Simulation summary

HSE run on L10 CoPt, Hf_{Co}, substitution level 1/16 finished: average DOS within approximately ±0.4 eV of the Fermi level = 0.331 states/eV per atom, electron spin polarization in an energy window around E_F = -31.67 %, net spin magnetisation per cell = 36.66 μB, highest spin magnetic moment among all atomic sites = 2.451 μB
HSEsol run on ScPd2Zn3 (space group P6/mmm) finished: average DOS within approximately ±0.4 eV of the Fermi level = 0.448 states/eV per atom, G_H = 48.00 GPa, Hill-averaged Young's modulus = 128.0 GPa, c11 = 180.2 GPa, c12 = 96.37 GPa, c13 = 88.57 GPa
PET-OMat-S (machine-learned potential) run on trigonal CdAl2SnO6 (space group P-3m1), In_{Cd}, substitution level 1/4 (remark: doubtful: it relaxed to a cell whose proportions differ from the given one's by over 8%) finished: substitution energy = -2.0 eV
v2-sregTM run on tetragonal Ba2MnZn2As2O2 (space group I4/mmm) finished: average DOS within approximately ±0.4 eV of the Fermi level = 0.218 states/eV per atom, electron spin polarization in an energy window around E_F = -48.88 %, highest spin magnetic moment among all atomic sites = 4.237 μB
r²SCAN run on Sb4Te3 (space group R-3m), Hf substituting for Sb (6-fold site), 1 in 16 (remark: doubtful) finished: unit cell dimension c = 43.78 angstrom
HISS+SOC run on TaNiP (space group Pnma), (010) surface, 5.3 Å film finished: computed E_g = 0.0 eV
r²SCAN run on tetragonal Y5PtZn4 (space group P4/mmm) finished: volume per atom = 22 Å^3/atom
r²SCAN run on monoclinic Ti3TaC (space group C2/m), O_{C}, substitution level 1/6 finished: average DOS within approximately ±0.4 eV of the Fermi level = 0.867 states/eV per atom
MS-B86bl run on (100) tetragonal LaRhPdSi2 surface (space group I-4m2), film thickness 8.3 Å finished: average DOS within approximately ±0.2 eV of the Fermi level = 0.472 states/eV per atom
MACE-MPA-0 (machine-learned potential) run on orthorhombic KAgO2 (space group Cmcm) finished: formation energy per atom = -0.8 eV atom⁻¹
HSE run on Rb2ZrBr6 (space group Fm-3m), (111) surface, 18.4 Å film finished: valence band maximum below the vacuum level = 7.1 eV
HISS run on (010) monoclinic Pb2HgS2I2 surface (space group C2/m), film thickness 8.9 Å (remark: doubtful: it includes the strain energy of another functional's geometry) finished: surface formation energy = 0.2 J/m2
HSE run on K5LiSb2 (space group R-3m), (10-10) surface, 5.1 Å film finished: CBM depth below vacuum = 1.6 eV
r²SCAN run on monoclinic Cs4Rb4ZnHgBi4 (space group C2/m) finished: formation energy per atom = -0.5 eV atom⁻¹
AM05 run on orthorhombic ZrTi2VN4 (space group F222), Vac_{V}^0, vs. pure elements, 32 atoms/cell (remark: doubtful: it includes the strain energy of another functional's geometry) finished: defect formation enthalpy ΔH_f = 1.4 eV
LDA run on rhombohedral MnGeTe3 (space group R-3) (remark: doubtful: it includes the strain energy of another functional's geometry) finished: formation energy per atom = 0.1 eV atom⁻¹